| Crystal | Symmetry | Case | Theory | Result | experiment |
|---|---|---|---|---|---|
| monoclinic ZrHfC | C2/m | - | PBEsol | bulk modulus 137 GPa | - |
| triclinic In2AgTe3I | P1 | - | r2SCAN+rVV10 | shear modulus 11 GPa; Young's modulus 29 GPa | - |
| cubic Sc2Ge2O7 | Fd-3m | - | HSE06 | calculated band gap 5.60 eV | - |
| orthorhombic BeSiN2 | - | - | r2SCAN+rVV10 | net moment 0.00 μB/atom | - |
| monoclinic VLaOTe2 | C2/m | - | HSE06 | calculated band gap 0.00 eV | - |
| CuAl2AsSe2 | I-4m2 | - | r2SCAN | bulk modulus 73 GPa | - |
| BaSrMgTeO6 | F-43m | - | the RPA on formation and cohesion (on r2SCAN's orbitals) | formation energy by the RPA -2.59 eV per atom; cohesive energy by the RPA 4.75 eV per atom | - |
| ErCoB | P4/nmm | - | r2SCAN | energy of formation -0.49 eV/atom | - |
| CuMn2V3(PO4)6 | P1 | (1-11) surface | r2SCAN | surface energy 0.70 J/m2 | - |
| V6O13 | P-1 | - | HSE06 | net moment 0.00 μB/atom | - |
| tetragonal AgCoHf4 | P4/mmm | - | r2SCAN | shear modulus 63 GPa; Young's modulus 163 GPa | - |
| rhombohedral PbNaF3 | R3c | - | AFQMC on cohesion (against r2SCAN) | correction by AFQMC to the cohesive energy 0.06 eV per atom | - |
| sphalerite-type CdSe | - | - | r2SCAN+rVV10 | energy of formation -0.73 eV/atom | CdSe (α, P63mc): formation enthalpy = -136.6 kJ/mol (298.15 K, emf) |
| Rb2KAsBr6 | Fm-3m | - | r2SCAN | net moment 0.00 μB/atom | - |
| cubic Al17Fe7Ti6 | Fm-3m | - | r2SCAN | energy of formation -0.38 eV/atom | - |
| hexagonal Ir2Rb3H9 | P6_3/mmc | - | r2SCAN | shear modulus 9 GPa; Young's modulus 24 GPa | - |